Simulation summary

When TaWReC₂N [Pmm2] (spin polarisation off) is calculated with DFT (r2SCAN), the volume is 10.4 Å^3/atom.

We ran DFT (r2SCAN) on Ga(OH)₂Cl [P1] and found that its density is 3.26 g cm⁻³, its signed distance to the hull of all other phases (positive above) is 24 meV per atom and its cohesive energy is 3.81 eV per atom.

When the (01-18) surface of Ti3W10C13 [R-3m] is calculated with DFT (r2SCAN), the vacuum work function is 5.00 eV.

When Ti2CuAuSi2 [Pmn21] is calculated with DFT (r2SCAN), the magnetic moment per atom is 0.00 μB per atom.